Computed values

B27 FeB
functional: r²SCANh
polycrystalline shear modulus G: 161 GPa
isotropic Young's modulus: 371 GPa
isotropic transverse contraction ratio: 0.156
c11: 341 GPa
c12: 85.7 GPa
c13: 95.1 GPa
experiment: Young's modulus 343 GPa (298 K), Poisson's ratio 0.15